Simulation summary

Pb5C2Ge2Sn (R3m)
functional: vdW-DF3-opt1
computed band gap Eg: 0.00 eV